* the gas-phase reaction CH3CH2OH + Si(NH2)(OSiH3)3 → NH3 + Si(OSiH3)3(OCH2CH3), second reactant: a molecular model of an amino group on oxide; surface modeled: silicon oxynitride: PW6B95-D3(BJ)//ωB97X-D3(BJ) (remark: not checked against measurements) enthalpy of activation at 298 K (singlet pathway, from separated reactants) 56.6 kJ mol⁻¹
* Y-doped tetragonal (P42/nmc) ZrO2 with Y on 6.25% of cation sites and compensating vacancies on 1.56% of O sites, epitaxial constraint: polar phase (001), biaxial strain -1%, orientation of lowest energy for this phase, 1 SQS, Zr30Y2O63: DFT (r2SCAN) (remark: not checked against measurements) one third of the trace of the optical dielectric tensor 4.99
* gas-phase dissociative electron attachment e⁻ + NbEtF4 → NbEtF3⁻ + F: r2SCAN-D4//ωB97X-D3(BJ) (remark: not checked against measurements; a ground state's spin is unsure) thermodynamic energy threshold E_thr at 0 K 4.78 eV
* SiI3N(C(CH3)(NCH3))(CH3)* → Me-amd* + SiI3* on Si-terminated IrSi(011) (b < a < c), Me-amd: N,N'-dimethylacetamidinate: RPBE//rev-vdW-DF2 (remark: not checked against measurements; a lower, chelated state may have been missed) reaction energy at infinite separation of the adsorbed species -2.02 eV
* isolated system of one neutral silicon atom and one neutral chlorine atom, Cl → Si (at rest), vs. E_lab, classical scattering on the repulsive part of V(r), lowest state found: scalar-relativistic r2SCAN (remark: not checked against measurements) nuclear stopping cross-section ε_n at an incident energy of 226 eV 353 eV Å², nuclear stopping cross-section ε_n at an incident energy of 679 eV 561 eV Å², nuclear stopping cross-section ε_n at an incident energy of 2262 eV 831 eV Å², nuclear stopping cross-section ε_n at an incident energy of 6787 eV 1040 eV Å²
* the gas-phase reaction GaMe2(StBu) → GaMe2(SH) + Me2C=CH2: ωB97M(2)//PBE0-D3(BJ) (remark: not checked against measurements) ΔH^‡(298 K), single step 250.3 kJ mol⁻¹
* one Pd atom on a free-standing GaS monolayer missing one S atom from its upper face: r2SCAN+rVV10 (remark: this method missed its lab check) E_b at the lowest-energy site, relative to the free atom (positive = bound) 5.06 eV, energy at the penetration transition state, referenced to the free atom -1.99 eV, formation energy at the most stable site, referenced to bulk Pd -0.62 eV, E_f of the penetration transition state (μ_Pd = bulk Pd) 2.45 eV, energy of the most strongly bound site measured from the adatom state on the pristine sheet -2.80 eV, transition-state energy for passing through the sheet, relative to an adatom on the pristine sheet 0.28 eV
* splitting of chemisorbed CH2CCH into adsorbed CHCCH and a hydrogen adatom on Si-terminated CoSi2(111): r2SCAN+rVV10//rev-vdW-DF2 (remark: not checked against measurements) reaction energy at infinite separation of the adsorbed species 0.26 eV
* freestanding (011)-oriented ZrO2 thin film 8 cation layers thick, cut from the ferroelectric orthorhombic Pca2_1 phase, polar c axis, 1 × (3 O → 2 N) per 38 Å² cell on each surface: r2SCAN+rVV10 (remark: not checked against measurements; it may have no barrier to the lower form; only metastable) eff. coordination no., cation layer 7 from the positive-polarization side 6.2, eff. coordination no., cation layer 8 from the positive-polarization side 4.8
* organosilicate glass (SiCOH) with two methyl groups to three Si (modelled as Si27C18O45H54), reaction Si-O + NH3 → Si-NH2 + H-O of one molecule with one Si-O bond, mean over 3 typical bonds: r2SCAN+rVV10 (remark: this method missed its lab check on reaction energies; the glass is a bond-switching model) energy of reaction from the separated gas molecule and glass, negative when energetically favored 0.63 eV
* low-cristobalite SiO2 (101) facet terminated by single silanols at 4.9/nm², O atom (in C2H8NOSi; bonded to H and Si; accepting an H bond from O, donating an H bond to O) of the adsorbed product of the step O-SiH(NMe2)2* + H2O → O-SiH(NMe2)(OH)* + HNMe2 (earlier: SiH(NMe2)3 binds at O-H and loses NMe2 as HNMe2), adsorbate coverage of 0.61 per nm²: HSE06 ΔSCF on r2SCAN+rVV10 geometries (remark: not checked against measurements; the product may have lower forms) ΔE_B(O 1s) relative to O bound to 2 H in H2O(g) -1.56 eV
* reaction Co(iPr-amd)* + H* → Co* + HiPr-amd* on Co/Si-terminated CoSi(100), HiPr-amd: N,N'-diisopropylacetamidine, iPr-amd: N,N'-diisopropylacetamidinate: harmonic transition-state theory on RPBE//rev-vdW-DF2 (remark: only an estimate, as no saddle converged) log10(k_f/s⁻¹) at 200 °C, per site at unit coverages -4.1, log10(k_f/s⁻¹) at 300 °C, per site at unit coverages -0.9, log10(k_f/s⁻¹) at 400 °C, per site at unit coverages 1.4, log10 of the reverse rate coefficient in s⁻¹ per surface site at 300 °C, for unit coverages of the reacting species 6.2
* bixbyite In2O3 in Ia-3, O-O pair (O_{i}–O_{i}), charge +1, spin 1/2, about C1 symmetry, nucleus: In with 5 O at 2.06 to 2.20 Å, 3.02 Å from the atom with the most spin: PBEsol on HSE06 geometries e²Qq/h of ¹¹⁵In 193 MHz, site spin magnetisation (Voronoi-cell integration) 0.004 electrons
* surface reaction Al(CH2CHCH2)(CH3)2_ads → Al(CH2CHCH2)(CH3)_ads + CH3_ads at the Al/Co-terminated (110) surface of CoAl: optB88-vdW//rev-vdW-DF2 (remark: the same calculation in rev-vdW-DF2 missed its lab check; the path may not begin at the reactant's pose) E_TS − E(gas-phase reactant) -2.14 eV
* 4H-SiC, F-P pair (F_{C}–P_{C}), energetically preferred configuration in each charge state: hybrid DFT (HSE06) (remark: not checked against measurements) (+/0) defect level above the top of the valence band 2.58 eV, pressure coefficient of ε(+1/0) − E_V 2 meV/GPa, pressure dependence of the (+1/0) level depth below E_C, d(E_C − E_T)/dP 0 meV/GPa
* bare Ru(0001) surface, reaction RuCp2 → C10H9Ru* + H* (by C-H scission; RuCp2 = bis(cyclopentadienyl)ruthenium), surface cell area 1.01 nm², p = 10 Pa: transition-state theory on r2SCAN+rVV10 (remark: this method missed its lab check on sticking probabilities; a higher saddle may lie on the way; crowded by its periodic images; the adsorbed molecule has a nearly broken bond) activation energy of the reaction from the adsorbed state, from the local Arrhenius slope at 250 °C 0.51 eV, log10 of the frequency factor for reaction of the adsorbed molecule in s⁻¹ at 250 °C 12.5, log10 of the rate constant from the adsorbed state in s⁻¹ at 250 °C 7.6
* low-density a-InGaZnO4 model with ρ = 5.53 g·cm⁻³, Ga atom (bonded to 5 O; 3.90 Å from the defect) at interstitial H (charge -1; as a hydroxyl; nearest metals In at 2.5 Å, In at 2.7 Å, Ga at 2.9 Å, In at 3.0 Å and Ga at 3.0 Å): DFT (r2SCAN) (remark: such values missed their lab check; a learned potential made the glass; it may ionize in a larger cell; metals trap two of the electrons, and in HSE06 such forms are almost never as stable as charge +1) C_Q (e²qQ/h) of ⁷¹Ga -11.5 MHz, η (EFG) 0.59
* Pd2Si in P-62m, randomly placed Pd atoms on Si sites, 3.2 per 100 lattice sites, or 10% of the Si sites: r2SCAN on PBEsol geometries (remark: many defects may have changed form on relaxing) density of states at the Fermi level 0.31 states/(eV atom)
* gas-phase reaction NbOBr3 → NbOBr2 + Br: ωB97M(2)//PBE0-D3(BJ) (remark: not checked against measurements) bond dissociation enthalpy, ΔH_298 370.7 kJ mol⁻¹
* gas-phase dissociative ionization e⁻ + ZrCl4(NCMe) → ZrCl3(NCMe) + Cl⁺ + 2 e⁻, NCMe: acetonitrile: r2SCAN-D4//ωB97X-D3(BJ) (remark: not checked against measurements) thermodynamic energy threshold E_thr at 0 K 17.68 eV
* the reaction CH2CH* → CH2C* + H* on Si-terminated C49-TiSi2(021) (axes a < c < b): harmonic transition-state theory on r2SCAN+rVV10//rev-vdW-DF2 (remark: the same calculation in rev-vdW-DF2 missed its lab check on barriers) 200 °C forward rate constant, log10(k/s⁻¹) 6.6, 300 °C forward rate constant, log10(k/s⁻¹) 7.7, 400 °C forward rate constant, log10(k/s⁻¹) 8.5, log10 of the reverse rate coefficient in s⁻¹ per surface site at 300 °C, for unit coverages of the reacting species 8.1
* Al3La2Ge4 in Cmce, geometry optimized at the r²SCAN level, axis convention a < c < b: r2SCAN with spin–orbit coupling ρλ along the a axis at constant λ 17.6 ×10⁻¹⁶ Ω m², (ρ₀λ)_b, constant mean free path 50.7 ×10⁻¹⁶ Ω m², ρλ along the c axis at constant λ 34.1 ×10⁻¹⁶ Ω m², ρ_0λ from the directionally averaged conductivity in the constant-mean-free-path approximation 28.4 ×10⁻¹⁶ Ω m²
* gaseous Al(SiH3)Cl⁻, singlet, anion of: chloro(silyl)aluminium: ωB97X-D3(BJ) internuclear separation R(Al–Si) 2.581 Å, internuclear separation R(Al–Cl) 2.275 Å, Cl–Al–Si valence angle 91 °
* Tl11Cd2Cs5 in Amm2, geometry optimized at the r²SCAN level, axis convention a < c < b: HSE06 + Boltzmann transport with a constant mean free path (remark: not checked against measurements) transverse orbital magnetoresistance ratio averaged over three axes for field times mean free path of 100 T nm 4.9 %, transverse orbital magnetoresistance ratio averaged over three axes for field times mean free path of 1000 T nm 97 %, orbital Δρ/ρ (B ∥ I, three-axis average, Bℓ = 100 T nm) 2.9 %, orbital Δρ/ρ (B ∥ I, three-axis average, Bℓ = 1000 T nm) 30 %